crystal  space group  system  theory  remark  result
W_Mo+V_S defect complex in free-standing 2H-MoS2 single layer  -  -  r²SCAN+rVV10  such values missed their lab check  (0/1-) thermodynamic transition level above the valence band edge 1.58 eV; (0/1-) thermodynamic transition level below the conduction band edge 0.18 eV; vacuum-aligned ε(0/-1) -4.58 eV
Si2H6 adsorbed on bare Ti(0001)  -  coverage 0.84 per nm², reacted: split into Si2H2 (on Ti) and 4 × H (on Ti), 4 Si-H bonds opened  vdW-DF2  the same calculation in r2SCAN+rVV10 missed its lab check  energy change on reactive adsorption of the gas-phase molecule (negative if exothermic) -5.51 eV
Ti cluster (n = 2) deposited on α-cristobalite SiO2(101) with 4.9 Q³ (single) silanols per nm²  -  most stable cluster geometry obtained, surface reaction not included  rev-vdW-DF2  the same calculation in r2SCAN+rVV10 missed its lab check; may include a change of the surface itself; an atom lies within the surface; rests on an intact structure that is metastable against reacting with the surface; the flat form isn't level  per-atom dissociation energy of the supported cluster into isolated adatoms 1.61 eV; binding energy of one atom to the rest of the adsorbed cluster, relative to an isolated adatom (positive if bound) 3.21 eV; energy per atom relative to the bulk metal 2.55 eV; per-atom atomisation energy of the adsorbed cluster into gas-phase atoms, leaving the clean slab 2.84 eV
H-covered 4H-SiC(0001)  -  reaction CH3(g) + H* → CH4(g) (abstraction by a radical) at a surface Si atom, 0.98 nm² cell  r²SCAN+rVV10  this method missed its lab check on barriers  forward reaction barrier from the adsorbed state 0.14 eV; apparent barrier referenced to separated reactants 0.06 eV; reverse barrier height with respect to the products in their adsorbed state 0.91 eV; energetic span of the reaction path, desorption included (largest rise from any state to a later one) 0.14 eV
polar o-HfO2 with 3.12% of the cations replaced by Ca and 1.56% of the O sites left vacant as compensation  -  one Hf31CaO63 quasi-random supercell as a single-domain (111) film, equibiaxial strain of +1%, Voigt axes set with 1 on the long axis and 3 on the polarization vector counted from the fluorite structure  DFT (PBEsol)  not checked against measurements  piezoelectric coefficient e33 -1.15 C m⁻²; piezoelectric coefficient e31 -1.61 C m⁻²; piezoelectric coefficient e32 -1.40 C m⁻²; piezoelectric coefficient e15 -0.27 C m⁻²; piezoelectric coefficient e24 0.62 C m⁻²
bare Ru(0001) slab  -  O atom (bonded to H and Si, and to Ru of the surface) of intact adsorbed SiMe3(OH), θ = 0.99 nm⁻²  r²SCAN+rVV10  -  interatomic distance between bonded O and H atoms 0.97 Å; interatomic distance between bonded O and Si atoms 1.70 Å; O(adsorbate)-Ru(surface) bond distance 2.22 Å; height above the topmost non-hydrogen atom of the adsorbate-free surface 2.2 Å
Si(001)-(2×1) with its surface layer replaced by Ge, otherwise H-covered  -  reaction Cl* + H* → HCl(g) (recombinative desorption; both atoms leave one Ge atom) with both atoms from the first of two neighbouring top atoms that aren't dimerised (GeH-Cl and GeH-H), 2.36 nm² supercell  transition-state theory on r²SCAN+rVV10  this method missed its lab check on barriers  log k (base 10, s⁻¹), 400 °C 0.4; log k (base 10, s⁻¹), 600 °C 3.5; log k (base 10, s⁻¹), 800 °C 5.4; log k (base 10, s⁻¹), 1000 °C 6.8
bare (100)-oriented silicon surface with asymmetric dimers in a primitive (2×2) pattern  -  C atom (bonded to 3 H and Si; one of 3 alike) of intact adsorbed SiMe3(NMe2), θ = 0.85 nm⁻²  r²SCAN on r²SCAN+rVV10 geometries  -  Bader charge on C in the ground state -0.74 e; Bader charge on C in the core-hole state, including the charge of the hole -1.44 e; adsorbate's uptake of Bader electrons in response to core ionisation (overstates the charge transfer) 0.14; spread of the C 1s initial-state shifts across like atoms (highest minus lowest) 0.24 eV
alpha-alumina  No. 167  O self-interstitial, charge state +2, total spin 1, approximate point group C1  PBEsol on HSE06 geometries  a lower, rearranged state exists; the ground state is unsure  total spin-up minus spin-down population of the Al atoms 0.02 electrons; total spin-up minus spin-down population of the O atoms 1.98 electrons
cubic indium phosphide  No. 216  interstitial Cu, charge state +1, free-carrier scattering neglected  HSE06 (partly with r²SCAN force constants) + T-matrix and Boltzmann transport  the same calculation in r2SCAN missed its lab check on dopants that give free carriers; the defect's scattering is probably a little low; rough, as it relaxed to another structure than r2SCAN's; that move may be an artifact of one k-point  κ_lat(300 K) at a defect concentration of 1×10¹⁷ cm⁻³ 70.9 W/m·K; κ_lat(300 K) at a defect concentration of 1×10¹⁸ cm⁻³ 65.6 W/m·K; 300 K lattice thermal conductivity at a defect density of 1E19 cm-3 48.3 W/m·K; lattice heat conductivity for 1 × 10²⁰ defects per cubic centimetre at 300 K 28.1 W/m·K; κph (T = 300 K, n_def = 1 × 10²¹ cm⁻³) 14.0 W/m·K
a-HfO2 with a surface OH coverage of 6.7 per nm²  -  reaction Hf(NMe2)4 → HfC8H24N4(H)* (in which the surface's O-H bond parts, with what it took from the surface in brackets; Hf(NMe2)4 = tetrakis(dimethylamido)hafnium) at a full inhibitor layer of pyrrole (bound by pyrrole + OH* → C4H4N* + H2O; 3.3 per nm²), surface cell area 1.19 nm²  ωB97M-V//r²SCAN+rVV10  not checked against measurements; one patch of a glass that a learned potential made  energy of the adsorbed products relative to the separated reactants -2.04 eV
single gas-phase pair of neutral Al and Mo atoms  -  lowest electronic state found, relative to the separated-atom limit  scalar-relativistic PBE0  not checked against measurements  interaction energy at a separation of 0.5 Å 1070.5 eV; interaction energy at a separation of 0.6 Å 599.2 eV; interaction energy at a separation of 0.7 Å 365.4 eV; interaction energy at a separation of 0.8 Å 236.2 eV; interaction energy at a separation of 0.9 Å 156.2 eV; interaction energy at a separation of 1 Å 102.6 eV
Cu(111) (clean surface)  -  reaction HfCp(NMe2)3 → Hf(C5H5)(NMe2)2* + NMe2* (HfCp(NMe2)3 = (cyclopentadienyl)tris(dimethylamido)hafnium) at a full inhibitor layer of ethanol (bound by EtOH → C2H5O* + ½ H2; 4.7 per nm²), less one molecule per cell,, surface cell area 1.48 nm²  r²SCAN+rVV10  not checked against measurements; an unconfirmed saddle; includes a rearrangement of the surface; the inhibitors move aside, over an unknown barrier  transition-state energy referenced to the reactants at infinite separation -0.45 eV; transition-state energy relative to the adsorbed state 0.43 eV; shift of the transition-state energy by the inhibitor, inhibited less uninhibited surface, each at its best site 0.33 eV
InGaZnO4  P2/m  vacancy of Zn next to interstitial H, Ga and Zn ordered in rows, charge 0, spin 1/2, about C1 symmetry, nucleus: H with 1 O at 0.98 Å, part of the defect, 2.29 Å from the atom with the most spin  DD-PBE0 on HSE06 geometries  this charge is never the stable one  isotropic hyperfine constant a of the ¹H nucleus 0.08 MHz; axial component b of the ¹H hyperfine tensor (with A∥ = a + 2b) 5.05 MHz; spin density integrated over the atom's Voronoi cell -0.001 electrons
gaseous CFCl2I  -  name: dichlorofluoroiodomethane  PBE0-D3(BJ)//ωB97X-D3(BJ)  not checked against measurements  EA_vert 0.56 eV; adiabatic electron affinity 1.68 eV; anion VDE 2.78 eV
Au(100) substrate with a pseudomorphic Nb coating  -  -  RPBE  the same calculation in r2SCAN+rVV10 missed its lab check on wetting  energy change per atom on transferring metal from its unstrained bulk to monolayer 1 (negative when it wets) 1.00 eV; energy per unit area to cover the bare substrate with one monolayer taken from the bulk metal 1.82 J m-2; adsorption energy per atom of the first monolayer, free-atom reference (positive = exothermic) 5.38 eV; burial energy per atom of the first monolayer, below the substrate's top layer -1.34 eV
gas-phase dissociative electron attachment e⁻ + Sb(vinyl)2 → Sb(vinyl)⁻ + C2H3  -  -  CCSD(T)//ωB97X-D3(BJ)  not checked against measurements  minimum energy thermochemically required for the reaction at 0 K 1.48 eV
non-crystalline Si3N4 with 4.3 surface NH2 and 4.3 surface NH per square nanometer  -  MoO2Cl2 adsorbed on a full inhibitor layer of phenol (bound by phenol → C6H5O* + H*; 1.7 per nm²), surface cell area 1.16 nm²  transition-state theory on HSE06-D3(BJ)//r²SCAN+rVV10  not checked against measurements; one patch of a glass that a learned potential made; the slab has a lower form; with estimated vibrations  Arrhenius E_des for intact molecular desorption at 400 °C 1.56 eV; 250 °C rate constant for desorption as the intact molecule, as log10(k/s⁻¹) 2.4; 400 °C rate constant for desorption as the intact molecule, as log10(k/s⁻¹) 5.8; 550 °C rate constant for desorption as the intact molecule, as log10(k/s⁻¹) 7.9
single gas-phase pair of neutral Mn and Pt atoms  -  lowest-lying electronic state obtained  scalar-relativistic r²SCAN  -  energy of the next electron configuration found above the lowest at 0.7 Å separation 0.24 eV; energy of the next electron configuration found above the lowest at 0.8 Å separation 0.16 eV; energy of the next electron configuration found above the lowest at 0.9 Å separation 0.89 eV; energy of the next electron configuration found above the lowest at 1 Å separation 0.60 eV; energy of the next electron configuration found above the lowest at 1.1 Å separation 0.20 eV; energy of the next electron configuration found above the lowest at 1.2 Å separation 0.09 eV
single interstitial Ag atom in a-WN  -  largest-void insertion with ionic relaxation, mean of the per-site values  DFT (r2SCAN)  a learned potential made the glass  q_Bader(Ag) at the energy minimum 0.33 e; Ag Bader volume at the local minimum 15.0 Å3; Ag magnetic moment at the energy minimum 0.0 μB; minimum interatomic distance to Ag at its resting site 2.18 Å
gaseous SnCl(OMe)  -  name: chloro(methoxo)tin  binary-encounter-Bethe (BEB) theory on Hartree-Fock orbitals with an ωB97M-V threshold  not checked against measurements  ⟨σ_ion v⟩ for Maxwellian electrons at kT_e = 2 eV 2.7e-16 m³/s; ⟨σ_ion v⟩ for Maxwellian electrons at kT_e = 3 eV 2.3e-15 m³/s; ⟨σ_ion v⟩ for Maxwellian electrons at kT_e = 5 eV 1.6e-14 m³/s; ⟨σ_ion v⟩ for Maxwellian electrons at kT_e = 10 eV 8e-14 m³/s
Mn_Al substitution at the Σ5 (310)[001] STGB in Cu3Au-type Al3Sc  -  number of solute atoms per unit GB area = 1.89 nm⁻²  DFT (r2SCAN)  -  d_min(Mn-Al) 2.54 Å; d_min(Mn-Sc) 3.10 Å; increase in normal expansion over the pure, solute-free grain boundary -0.06 Å; magnetic moment of the Mn impurity 3.08 μB
[Ga(C6H4O2)(H2O)4]⁺(aq) = [Ga(C6H4O2)(OH)(H2O)3](aq) + H⁺(aq)  -  ligand, in any protonation state: catecholate  PBE0-D3(BJ)/SMD//B3LYP-D4 with 12 explicit outer waters  the same calculation in ωB97M-V/SMD missed its lab check; the method's mean absolute error on like measurements is 2.2 log units  dissociation constant (pKa, 25 °C) 4.1
gas-phase dissociative ionization e⁻ + AlMe2(iBu) → AlMe(iBu)⁺ + CH3 + 2 e⁻  -  -  CCSD(T)//ωB97X-D3(BJ)  not checked against measurements  minimum energy thermochemically required for the reaction at 0 K 9.38 eV
cleavage of the Si–O bond by aqueous NH2O⁻ in the SiF3-OSiH3 cluster model of SiO2  -  plus 3 explicit H2O, etchant conc. 1 M, proceeding associatively  LC-ωPBE-D3(BJ)/SMD//B3LYP-D4  this method missed its lab check  G_rel (TS4, Si-O formation, 25 °C, zero at separated reactants) -47.6 kJ mol⁻¹; ΔG of adduct intermediate IM4 with respect to the separate reactants at 25 °C -78.7 kJ mol⁻¹; Gibbs energy of the fifth transition state relative to the separated reactants (Si-O breaks and H transfer, 25 °C) -30.5 kJ/mol; Gibbs free energy of the product complex relative to the separated reactants at 25 °C -65.8 kJ mol⁻¹
Nb,N-codoped polar orthorhombic HfO2 (Pca2₁) with Nb on 3.12% of cation sites and N on 1.56% of anion sites  -  zero stress, single Hf31NbO63N SQS cell, homogeneous polarization switching with polar and spacer layers interchanged  DFT (LDA)  not checked against measurements; another path to the same state is lower  polarization reversal barrier 130.7 meV per formula unit
alpha-AlF3 (01-12) slab with one surplus AlF3 formula unit on the surface  -  added Al atom (originally bonded to 5 F) carrying 1 NMe3, 1.92 nm² supercell  r²SCAN+rVV10  a state may be metastable  Bader atomic charge of Al 2.61 e; total Bader charge on the ligands 0.07 e; outward relaxation of the Al atom 0.75 Å; shortest aluminum–surface bond length 1.80 Å; number of surface atoms still bonded to the Al atom 2
bare, unpassivated NiSi(010) (space group No. 62, Pnma setting, b shortest)  -  surface Ni atom (bonded to H and 4 Si, and to Al of the adsorbate; 0.1 Å above the adsorbate-free surface's top heavy atom) beside reacted AlH3(NMe3) (split into C3H11AlN (on Ni and Si) and H (on Si)), θ = 0.89 nm⁻²  r²SCAN+rVV10  the thin slab distorts; the surface is metastable, as it has a lower form; other products may be lower  interatomic distance between bonded Ni and H atoms 1.56 Å; smallest bond length d(Ni–Si) 2.26 Å; largest bond length d(Ni–Si) 2.39 Å; Ni–Al(ads) bond length 2.35 Å
Ti(CH3)2Cp2 adsorbed on Si-terminated C54-TiSi2(111) precovered with 17.6 Ti per nm²  -  supercell area of 1.82 nm²  rev-vdW-DF2  this method missed its lab check on clean surfaces; the program warned about an electronic state; it may split as it lands; it binds differently on the clean surface  ΔΔE_ads vs. clean surface (positive = weaker binding) -2.18 eV
gaseous GeCl2(NMe2)  -  name: dichloro(dimethylamido)germanium  binary-encounter-Bethe (BEB) theory on Hartree-Fock orbitals with an ωB97M-V threshold  not checked against measurements; its ionization threshold is unsure  total EI cross section (70 eV) 16.5 Å²; total EI cross section (100 eV) 16.0 Å²; total EI cross section (200 eV) 12.5 Å²; total EI cross section (500 eV) 7.21 Å²; total EI cross section (1000 eV) 4.34 Å²
one Y atom on suspended single-layer 1H-MoS2 with a pair of neighbouring V_S in the upper face  -  -  RPBE on r²SCAN+rVV10 geometries  the same calculation in r2SCAN+rVV10 missed its lab check; a site away from the opening is lower  adsorption energy at the most stable site, relative to the isolated atom (positive = bound) 5.06 eV; ΔE at the most stable site, relative to an adatom on the defect-free sheet -3.27 eV
H interstitial in an amorphous Ga-Zn mixed oxide (Ga:Zn = 1:1 by moles of metal)  -  realization no. 4 of the 162-atom cell, electron chemical potential at the CBM, atomic reference ½H2  DD-PBE0  a learned potential made the glass; not checked against measurements  formation energy of the energetically most favourable site, charge +1 0.10 eV; minimum formation energy across sites in the -1 charge state, excluding non-hydride configurations at -1 -0.42 eV